* tantalum monocarbide (Fm-3m, No. 225), point defect Zn_Ta: optB86b-vdW on r2SCAN geometries (remark: not checked against measurements) heat of solution of zinc (references: bulk Zn and bulk Ta) 3.66 eV
* diamond(111), with one H on each top C atom, reaction C-H* + SiMe3(NMe2) → C-SiMe3* + HNMe2 (ligand exchange on a hydrogen-ended surface), 0.88 nm² cell: r2SCAN+rVV10 (remark: not checked against measurements; a structure isn't fully relaxed) E_a from the adsorbed state 4.03 eV, apparent activation energy (TS relative to the separated reactants) 3.54 eV, activation energy of the reverse reaction starting from the adsorbed products 2.44 eV, ΔE‡_overall, largest rise from any state to a subsequent one, desorption step included 4.03 eV
* surface reaction MoO(OH)Br2(a) → MoO2Br2(a) + H(a) on the Si termination of hexagonal MoSi2(10-11): r2SCAN+rVV10//rev-vdW-DF2 (remark: the same calculation in rev-vdW-DF2 missed its lab check) activation energy from the adsorbed reactant 0.61 eV
* Al(N(CH3)2)F* → Al(N(CH3)2)* + F* on Al-terminated Al3Ti(110): rev-vdW-DF2 (remark: this method puts whole depositions too far uphill) reaction energy E_rxn, non-interacting separate adsorbates 0.92 eV
* t-tellurium, point defect Si_Te: DD-RSH-CAM distance between Si and its nearest neighbor Te in the -2 charge state 2.64 Å, off-centre displacement of the Si atom at charge -2 0.10 Å
* OH-terminated amorphous TiO2 (4.1 OH nm⁻²), reaction O-H* + Ti(NMe2)4 → O-Ti(NMe2)3* + HNMe2 (Ti(NMe2)4 = tetrakis(dimethylamido)titanium) at a full inhibitor layer of aniline (bound by aniline + OH* → C6H6N* + H2O; 2.7 per nm²), A = 1.46 nm², P = 10 Pa: transition-state theory on HSE06-D3(BJ)//r2SCAN+rVV10 (remark: not checked against measurements; a surface atom is drawn up, over an unknown barrier; one patch of a glass that a learned potential made; the top may be a constrained point on the way into the layer; with estimated vibrations) common logarithm of the net per-site reaction rate in s⁻¹ at 150 °C, competition from other reactions ignored 0.1, common logarithm of the net per-site reaction rate in s⁻¹ at 250 °C, competition from other reactions ignored -1.1, common logarithm of the net per-site reaction rate in s⁻¹ at 350 °C, competition from other reactions ignored -2.0
* scandium trialuminide (Pm-3m, No. 221), Si_Al at the (111) APB, with a 1/2[1-10] translation across the fault, measured from the value at its bulk site: r2SCAN (VASP) (remark: not checked against measurements) relative energy of the site adjacent to 8 Al and 4 Sc atoms at a distance of 1.1 Å from the middle of the fault -0.143 eV, relative energy of the site adjacent to 9 Al and 3 Sc atoms at a distance of 1.1 Å from the middle of the fault -0.009 eV, relative energy of the site adjacent to 4 Sc and 8 Al atoms at a distance of 3.5 Å from the middle of the fault -0.143 eV, relative energy of the site adjacent to 4 Sc and 8 Al atoms at a distance of 10.6 Å from the middle of the fault 0.003 eV
* water-induced Si–Cl scission in SiCl(OH)2-Cl under aqueous conditions, associative reaction in pure water with 3 more waters included explicitly: DLPNO-CCSD(T)/CBS//B3LYP-D4 plus ωB97M-V/SMD solvation (remark: this method missed its lab check) maximum Gibbs energy rise from the reactants or any minimum to a later transition state at 25 °C 38.4 kJ mol⁻¹, base-10 logarithm of the per-bond Eyring rate (s⁻¹) in neat water at 25 °C 6.1
* amorphous phase of In-Ga-Zn-O with 2:1:1 cation stoichiometry, In atom (bonded to 6 O; 2.74 Å from the defect) at interstitial H (charge +1; as a hydroxyl; nearest metals In at 2.5 Å, Ga at 2.7 Å, In at 2.7 Å, In at 2.8 Å and In at 3.1 Å): LAK on r2SCAN geometries (remark: such values missed their lab check, which had only other elements; a learned potential made the glass) ¹¹⁵In NMR quadrupolar coupling parameter C_Q -228 MHz
* amorphous SiO2 with 4.1 OH per nm², reaction [C2H3O2]* + HfCp2Me2 → Me* + [C2H3O2]Hf(C5H5)2Me (HfCp2Me2 = bis(cyclopentadienyl)dimethylhafnium) at a full inhibitor layer of acetic acid (bound by AcOH + OH* → C2H3O2* + H2O; 3.4 per nm²), less one molecule per cell,, 1.45 nm² cell: HSE06-D3(BJ)//r2SCAN+rVV10 (remark: not checked against measurements; one patch of a glass that a learned potential made; the slab has a lower form) reaction energy with the products still adsorbed, referenced to the separated reactants -1.99 eV, ΔE_rxn (separated reactants → separated products) -0.81 eV
* single H substituting for one O in amorphous Ga–Zn oxide of composition Ga:Zn = 1:2, N = 4 sites, environment 1 Ga + 2 Zn, mean: HSE06 hybrid DFT (remark: a learned potential made the glass; not checked against measurements; the RPA puts such levels lower in energy; some of its traps are shallow in r2SCAN, and may ionise in a larger cell) (+/-) CTL below the CBM -0.32 eV, +1/-1 defect level depth below the conduction band edge (positive = below E_C), after any hop to a lower-energy site in each charge state -0.51 eV
* W-doped Cu(100) (one substitutional dopant, site 3.6 Å below the surface): rev-vdW-DF2 (remark: this method missed its lab check on pure metals) E_f(W_Cu) with respect to solid W and Cu 2.13 eV, energy of segregation from the corresponding site 5.4 Å deep to this site (negative if favorable) 0.12 eV
* clean MgO(100) slab, reaction Mg(HCOO)* + HCOOH(g) → Mg(HCOO)2* + H* (on O) at a top Mg atom (originally bonded to 5 O), periodic surface cell, 1.41 nm² in area: r2SCAN+rVV10 (remark: not checked against measurements; a state may be metastable) ΔE of ligand uptake -0.92 eV
* monoclinic hafnia (P21/c, No. 14), point defect Al_i: r2SCAN meta-GGA (remark: this charge state isn't settled) distance between Al and its nearest neighbor O in the -1 charge state 1.96 Å
* monoclinic HfO2(010) between TiN(001) electrodes with 3.7 more O per nm², added C atom (bonded to 1 Ti at 1.88 Å and 3 Hf at 2.22 to 2.38 Å; 2.2 Å into the monoclinic HfO2(010) from the electrode's outer plane) at C on O's site (2.2 Å into the monoclinic HfO2(010) from the electrode's outer plane) in a stack: r2SCAN meta-GGA (remark: one small model of the interface) ground-state QTAIM charge of C -1.78 e, number of extra electrons on the core-ionised atom in bands within approximately 1 eV of the Fermi level 0.00
* SF4 on H-terminated Si0.5Ge0.5(100)-(2×1), with one H per dimer atom, coverage 0.82 per nm², reacted: split into SF3 (on Ge) and F (on Si), 1 S-F bond opened: RPBE-D3//r2SCAN+rVV10 (remark: not checked against measurements; one random arrangement of the alloy; other products may be lower) reactive adsorption energy E_ads vs. gas-phase adsorbate (more negative = stronger binding) -1.74 eV